Calculated properties

(110) chalcopyrite Ga0.5Al0.5As surface, 10.0 Å film; HISS+SOC; calculated smallest valence-to-conduction band gap at the same k-point: 2.223 eV
Ti4CSb2 (space group No. 139); r2SCAN; near-Fermi-level density of states (DOS, window half-width ≈ 0.2 eV): 0.896 states/eV per atom
CuAu (space group No. 164), Co_Cu, 1 in 18; r2SCAN (remark: doubtful); net spin magnetization integrated over the cell: 1.769 Bohr magnetons
(11-20) Cu3Sr surface (space group No. 166), 4.2 Å film; HSE06 (remark: doubtful: it includes the strain energy of another functional's geometry); surface energy per unit area: 0.84 J/m²